## nickel monosilicide in #62, N at a vacancy of Ni near Ni on Si's site
r²SCAN results
remark: another form has nearly the same energy
distance from the N defect atom to the nearest Ni site of the perfect lattice: 1.06 Å